RPBE on rescaled r2SCAN geometries predicts that As on one Si site paired with F displaced from the center of a second, vacant Si site in orthorhombic NiSi (Pnma) (MnP-type structure, 96-site supercell) (remark: not checked against measurements; may include binding to the vacancy beside F; the interaction reaches far, so further shells and periodic images may matter; only an order of magnitude, with no vibrational entropy) has a log₁₀ K$_{pair}$ at 100 °C (dilute-limit equilibrium ratio of pair concentration to the product of isolated-solute concentrations, all per host atom) of 4.6 and a log₁₀ K$_{pair}$ at 400 °C (dilute-limit equilibrium ratio of pair concentration to the product of isolated-solute concentrations, all per host atom) of 2.9. RPBE on rescaled r2SCAN geometries predicts that a pair of substitutional molybdenum (replacing ruthenium) and interstitial nitrogen atoms in hexagonal Ru (P6$_3$/mmc) (supercell with 96 lattice sites) (remark: not checked against measurements; only an order of magnitude, with no vibrational entropy) has a log₁₀ K$_{pair}$ at 100 °C (dilute-limit equilibrium ratio of pair concentration to the product of isolated-solute concentrations, all per host atom) of 6.1 and a log₁₀ K$_{pair}$ at 400 °C (dilute-limit equilibrium ratio of pair concentration to the product of isolated-solute concentrations, all per host atom) of 3.7. r²SCAN predicts that a pair of substitutional tantalum (replacing molybdenum) and interstitial carbon atoms in cubic Mo (Im$\bar{3}$m) (supercell with 108 lattice sites) (remark: not checked against measurements; only an order of magnitude, with no vibrational entropy) has a log₁₀ K$_{pair}$ at 100 °C (dilute-limit equilibrium ratio of pair concentration to the product of isolated-solute concentrations, all per host atom) of 2.8 and a log₁₀ K$_{pair}$ at 400 °C (dilute-limit equilibrium ratio of pair concentration to the product of isolated-solute concentrations, all per host atom) of 1.9. r²SCAN gives the Mn-F pair (Mn on Co's site and F off-centre on a vacant Co site) in Co (Fm-3m) (108-site supercell) (remark: not checked against measurements; r2SCAN overstates cobalt's moment; may include binding to the vacancy beside F; only an order of magnitude, with no vibrational entropy) a log₁₀ K$_{pair}$ at 100 °C (dilute-limit equilibrium ratio of pair concentration to the product of isolated-solute concentrations, all per host atom) of 3.2 and a log₁₀ K$_{pair}$ at 400 °C (dilute-limit equilibrium ratio of pair concentration to the product of isolated-solute concentrations, all per host atom) of 2.1. PBEsol on rescaled r2SCAN geometries gives Ti on one Al site paired with F displaced from the center of a second, vacant Al site in cubic Al (Fm$\bar{3}$m) (supercell with 108 lattice sites) (remark: not checked against measurements; may include binding to the vacancy beside F; the interaction reaches far, so further shells and periodic images may matter; may not be converged with the k-mesh; only an order of magnitude, with no vibrational entropy) a log₁₀ K$_{pair}$ at 100 °C (dilute-limit equilibrium ratio of pair concentration to the product of isolated-solute concentrations, all per host atom) of 2.2 and a log₁₀ K$_{pair}$ at 400 °C (dilute-limit equilibrium ratio of pair concentration to the product of isolated-solute concentrations, all per host atom) of 1.7.